Calculations on LaMnAsTe [I-4m2] with r²SCAN+rVV10 yield a shear modulus of elasticity of 30 GPa and a Young's modulus of 77 GPa.
Calculations on Al3FeCu4O8 [P-3m1] with r²SCAN+U yield a shear modulus of elasticity of 72 GPa and a Young's modulus of 191 GPa.
With r²SCAN, we obtain for LiNbO3-type InFeO3 a shear modulus of elasticity of 74 GPa and a Young's modulus of 194 GPa.
Calculations on CoS2 [P6_3/mmc] with r²SCAN yield a shear modulus of elasticity of 50 GPa and a Young's modulus of 130 GPa.
With r²SCAN, we obtain for Li2GeIrO6 [R3] a shear modulus of elasticity of 37 GPa and a Young's modulus of 98 GPa.
With r²SCAN, we obtain for Al3Ni2Si [P4/nmm] a shear modulus of elasticity of 56 GPa and a Young's modulus of 147 GPa.
Calculations on CeVO4 [C2/m] with r²SCAN yield a shear modulus of elasticity of 38 GPa and a Young's modulus of 100 GPa.
With r²SCAN, we obtain for CrV3Ge4 [R3] a shear modulus of elasticity of 83 GPa and a Young's modulus of 204 GPa.